{"compound": "bare W(110)", "system": "reaction Hf(NMe2)4 → C8H23HfN4* + H* (by C-H scission; Hf(NMe2)4 = tetrakis(dimethylamido)hafnium) at a full inhibitor layer of trimethylamine (bound by NMe3 → C3H8N* + ½ H2; 3.4 per nm²), less one molecule per cell,, 1.48 nm² cell", "method": "r2SCAN+rVV10", "remark": "not checked against measurements", "transition-state energy (relative to the separated reactants) [eV]": -0.04, "activation barrier (from the adsorbed state) [eV]": 0.86, "shift of the transition-state energy by the inhibitor (inhibited less uninhibited surface, each at its best site) [eV]": 3.58, "reaction energy (from the separated reactants to the adsorbed products) [eV]": -1.50}
{"compound": "amorphous SiO₂ with 4.1 OH/nm²", "system": "reaction O-H* + Hf(NMe2)4 → O-Hf(NMe2)3* + HNMe2 (Hf(NMe2)4 = tetrakis(dimethylamido)hafnium) at a full inhibitor layer of butyltrihydroxysilane (bound by Si(nBu)(OH)3 + H* → SiC4H11O2* + H2O; 2.8 per nm²), less one molecule per cell,, 1.45 nm² cell", "method": "r2SCAN+rVV10", "remark": "not checked against measurements; from a constrained structure, not a true saddle; one patch of a glass that a learned potential made; the slab has a lower form", "transition-state energy (relative to the separated reactants) [eV]": -1.63}